First-principles data

B3LYP run on monoclinic Al₃V₃N₈ (Pm) finished: calculated min. direct gap = 2.091 eV